Simulation summary

crystal, system, theory, remark, ¹⁷O quadrupolar coupling constant C_Q [MHz], ηQ
amorphous In-Ga-Zn oxide (In:Ga:Zn = 2:3:1), "O atom (bonded to 3 In and 1 Zn; 3.34 Å from the defect) at an O vacancy with one H 2.6 Å away (charge -1; as H on metal; the missing O was bonded to 3 In; the metals nearest to the vacant site are In at 1.5 Å, In at 2.0 Å, In at 2.3 Å, Ga at 3.1 Å and Zn at 3.2 Å)", r2SCAN meta-GGA, "such values missed their lab check; a learned potential made the glass; metals trap two of the electrons, and in HSE06 such forms are almost never as stable as charge +1", -2.29, 0.42